[HSE06] triclinic C7H19Cl2CuN3 in P-1: max. abs. magnetic moment per Cu atom (within atomic spheres) = 0.67 Bohr magnetons
[r2SCAN] tetragonal LaRuRhAs2 in I-4m2: plasma frequency ωp = 3.63 eV, vF,rms = 4.76 ×10⁵ m/s, resistivity–mean free path product (ρλ) = 19.5 ×10⁻¹⁶ Ω m², lowest plasma frequency ωp = 3.50 eV, maximum plasma frequency = 3.89 eV, resistivity–mean free path product along the best axis = 16.1 ×10⁻¹⁶ Ω m²
[r2SCAN] rhombohedral Cs4EuMg3F12 in R-3m: volume = 17.6 Å^3/atom
[r2SCAN] tetragonal TiNiPd2 in P4/mmm: absorption cross section per unit volume of a small sphere in water from 400 to 700 nm = 8.0 μm²/μm³, absorption cross section per unit volume of a small sphere in water from 700 to 1350 nm = 1.7 μm²/μm³
[HSE06] tetragonal Cs3MnBr7 in P4/mbm: calculated E_gap = 1.12 eV
[r2SCAN+rVV10] cubic Cr2SnTe4 in Fd-3m: formation energy per atom = -0.31 eV atom⁻¹
[r2SCAN] tetragonal IrAsO4 in I41md: reflectivity (450 nm) = 22 %, reflectivity (550 nm) = 21 %, reflectivity (633 nm) = 21 %, reflectivity (650 nm) = 21 %
[r2SCAN+U] orthorhombic PbCrO(BO3) in Pnma: Vzz(B) = 2.50 ×10²¹ V/m², B quadrupolar asymmetry parameter ηQ = 0.01, absolute value of eQV_zz/h at the boron nucleus = 2.46 MHz, position of the highest-frequency peak in the boron NQR spectrum = 1.23 MHz
[r2SCAN shifted to the HSE06 gap] trigonal Tl2IrF6 in P-3m1: ordinary index no at 589 nm (E ⊥ c) = 1.75, refractive index nc at 589 nm = 1.86
[r2SCAN+rVV10] orthorhombic Sr2As in Pnnm: calculated E_gap = 0.00 eV
[r2SCAN shifted to the HSE06 gap] KBS4O12Cl4 in Cc: static refractive index n(0) = 1.56, ion-clamped dielectric constant = 2.42, refractive index n (λ = 589 nm) = 1.57, birefringence in the long-wavelength limit = 0.050, optical birefringence at 589 nm = 0.055, V-number = 58
[r2SCAN] hexagonal Mg4PdPtSi2 in P-6m2: modulus of rigidity = 61.8 GPa, Young's modulus = 153 GPa, Poisson's ratio σ = 0.24, density ρ = 5.57 g/cm^3, bulk modulus −V(∂P/∂V) = 94.4 GPa, A^U = 0.25
[r2SCAN] orthorhombic Ba4MnGa2S6F4 in Cmce: 4p-projected electron count per Ga site in the occupied bands = 1.3, VBM-referenced center of mass of the occupied Ga 4p partial DOS = -4.31 eV, 3p-projected electron count per S site in the occupied bands = 4.9, VBM-referenced center of mass of the occupied S 3p partial DOS = -2.16 eV, 2p-projected electron count per F site in the occupied bands = 5.8, VBM-referenced center of mass of the occupied F 2p partial DOS = -4.43 eV
[r2SCAN] trigonal K3Li2PbF9 in P-3m1: effective mass of holes in the a–b plane = 3.4 m_e
[r2SCAN+U] Mg3Fe3(AsO4)4 in P21/c: calculated smallest direct band-gap energy Eg,dir = 2.20 eV
[r2SCAN+U] monoclinic SrMn3O6 in Cc: magnetic moment per atom = 1.10 μB/atom
[r2SCAN] tetragonal La2PdGa10 in I4/mmm: density of electronic states at εF = 0.24 per eV per atom
[r2SCAN+rVV10] rhombohedral CaIn2P2 in R-3m: Bader partial charge averaged over Ca sites = 1.45 e, Bader partial charge averaged over In sites = 0.66 e, Bader partial charge averaged over P sites = -1.39 e
[r2SCAN] tetragonal LiAg2PS4 in I-42m: volume = 21.3 Å^3/atom
[r2SCAN+rVV10 shifted to the HSE06 gap] C5H3N3 in P212121: static refractive index n(0) = 1.77, ion-clamped dielectric constant = 3.12, refractive index n (λ = 589 nm) = 1.81, birefringence in the long-wavelength limit = 0.414, optical birefringence at 589 nm = 0.450, V-number = 27
[r2SCAN] monoclinic BaRhGe in P21/c: formation energy per atom = -0.75 eV atom⁻¹
[GW (G0W0@HSE06)] orthorhombic ErWB4 in Pbam (remark: 4f levels left out): calculated E_gap = 0.46 eV
[r2SCAN+rVV10 shifted to the HSE06 gap] monoclinic InSbSeS2 in P21/m: calculated absorption edge offset above Eg = 0.19 eV, photon energy hν at the 10 per micron onset of direct absorption = 2.02 eV, ideal PCE at 0.5 μm absorber thickness (direct transitions only) = 21.6 %
[r2SCAN+rVV10] rhombohedral Sr8AsP3Br4 in R-3m: volume = 31.6 Å^3/atom